First-principles data

Crystal; Symmetry; System; Functional; Remark; Result
AlFe₂Cr; P4/mmm; neutral aluminum antisite on the chromium site (AlCr), 32-atom supercell, elemental reference states; r²SCAN; doubtful: the cells may be in different spin or electronic states, so their differences needn't come from the stated change; E_form -1.8 eV
Al₅GaAs₄Sb₂; P2; -; HSE06; -; heat of formation -0.5 eV/atom
CuIr₈(110) surface; I4/mmm; t_film = 5.7 Å; r²SCAN; -; work function Φ 5.5 eV
ScCuB; Cmcm; -; r²SCAN+rVV10; -; density of states N(E) averaged over approximately EF ± 0.4 eV 0.345 states/eV per atom